Computed values

* CaIn$_2$Sb$_2$ in R$\bar{3}$m: r2SCAN+rVV10 shear modulus 24 GPa, tensile modulus 61 GPa
* Be$_4$As$_2$S in P$\bar{4}$m2: r2SCAN+rVV10 shear modulus 67 GPa, tensile modulus 161 GPa
* HfFeP in Pnma: GGA-PBEsol shear modulus 137 GPa, tensile modulus 343 GPa
* trinickel tellurate in R3: r2SCAN+U shear modulus 87 GPa, tensile modulus 224 GPa
* germanium(II) selenide in R$\bar{3}$m: r2SCAN+D4 shear modulus 20 GPa, tensile modulus 49 GPa
* WBC in Pnma: r²SCAN shear modulus 242.8 GPa, tensile modulus 595 GPa
* corundum-type In2O3 in R-3c: r²SCAN shear modulus 68 GPa, tensile modulus 182 GPa; vs observed: In2O3 (phase not stated): Young's modulus = 160.03 GPa (film, 298 K, crystallised by plasma bombardment at -800 V bias, on glass, 30 nm indentation depth, nanoindentation)
* CaPtAl$_2$ in Cmcm: r²SCAN shear modulus 46 GPa, tensile modulus 112 GPa
* LuMgFe$_8$B$_2$ in P6/mmm: r²SCAN shear modulus 78 GPa, tensile modulus 199 GPa
* Fe$_5$Sn in P$\bar{3}$m1: r²SCAN shear modulus 56 GPa, tensile modulus 149 GPa
* LaYB$_8$ in P4$_2$/mnm: r²SCAN shear modulus 154 GPa, tensile modulus 359 GPa
* MnFeH$_2$ in P4/mmm: GGA-PBEsol shear modulus 196 GPa, tensile modulus 464 GPa
* CaPb$_3$Se$_4$ in Pm$\bar{3}$m: r2SCAN+rVV10 shear modulus 31 GPa, tensile modulus 77 GPa
* Fr$_5$InTe$_4$ in C2: r2SCAN+rVV10 shear modulus 4 GPa, tensile modulus 12 GPa
* Ti$_2$VGa in P4/mmm: r²SCAN shear modulus 53 GPa, tensile modulus 139 GPa
* Zr$_5$C$_4$Sb in P6$_3$/mmc: r²SCAN shear modulus 114 GPa, tensile modulus 284 GPa
* CrTi2N4 in Fd-3m: r²SCAN shear modulus 123 GPa, tensile modulus 316 GPa
* PrCo2Al8 in Pbam: r²SCAN shear modulus 77 GPa, tensile modulus 187 GPa
* Co$_2$Ni$_4$Si$_3$ in Amm2: r²SCAN shear modulus 90.1 GPa, tensile modulus 238 GPa
* Mn$_2$TcO$_6$ in P$\bar{3}$1m: r²SCAN shear modulus 140 GPa, tensile modulus 355 GPa
* defect chalcopyrite zinc gallium sulfide in I$\bar{4}$: r²SCAN shear modulus 32 GPa, tensile modulus 79 GPa
* CuMgNiO$_4$ in P$\bar{1}$: r2SCAN+U shear modulus 65 GPa, tensile modulus 167 GPa
* K2CuMn2(SH)S3 in Aem2: r²SCAN shear modulus 15 GPa, tensile modulus 39 GPa
* KSrSb in P4/nmm: r2SCAN+rVV10 shear modulus 7 GPa, tensile modulus 18 GPa